Computed values

orthorhombic K2TlCl3 in Immm, (100) plane strained biaxially by +0.5%; DSH; computed smallest direct gap: 6.646 eV
HfO2 in Pca21, at 5 GPa; DFT-r2SCAN; longest Hf–X distance (X = first-shell neighbor): 2.202 Å; dilatation ΔV/V: -2.022 %